a-InGaZnO4 obtained at a quenching rate of 270 K ps⁻¹, O atom (bonded to 1 Ga and 3 Zn at 1.83 to 2.15 Å), defect-free, melt-quenched sample 8 by r²SCAN with semicore states (remark: such values missed their lab check; a learned potential made the glass) -> C_Q (e²qQ/h) of ¹⁷O -3.17 MHz